Computed values

- MgCdZn2 (space group I4/mmm): BEEF-vdW lowest optical phonon at the zone centre (negative if imaginary) 83.45 cm⁻¹